Calculated properties

SnMnNa₂S₄ (space group P2/m) was studied in DFT (PBE), where its cell volume per atom equals 20.6 A^3/atom.